Simulation summary

crystal	system	theory	remark	core-level Zn 2p3/2 binding-energy shift (relative to the substrate's own line) [eV]	initial-state part of the Zn 2p3/2 shift (relative to the substrate's own line) [eV]	final-state (screening) part of the Zn 2p3/2 shift (relative to the substrate's own line) [eV]
fluorinated ZnO(10-10) (wurtzite) with F at 11.9 per nm²	surface Zn atom (bonded to 2 F and O, and to Cl of the adsorbate; 1.4 Å below the adsorbate-free surface's top heavy atom) beside intact adsorbed HfCl4, surface coverage 0.75 nm⁻²	r²SCAN ΔSCF on r²SCAN+rVV10 geometries	its lab check passed, but had no case like this; the surface is metastable, as it has a lower form; at best metastable, as a reacted form is lower; a bond of the surface opens	1.23	0.65	0.58